Simulation summary

Formula	Space group	System	Theory	Average DOS within approximately ±0.4 eV of the Fermi level [states/eV per atom]
Ba2Mg3Ag	No. 166	neutral point defect Vac(Ag), 24-atom supercell	DFT-LDA	0.895
BaNbAs	P4/nmm	neutral Ba interstitial, 48-atom cell	DFT (PBEsol)	0.526